Q: What does PBEsol give for AuGeAs2 (C2/m) (-0.75% biaxial strain in the (010) plane)?
A: The volume is 19.4 Å³/atom.

Task: estimate the r2SCAN+rVV10 result for ZnRh3 (I4/mmm).
Answer: density of states within about 0.2 eV of the Fermi level 0.676 states/eV per atom and mean Fermi velocity 3.588 10⁵ m/s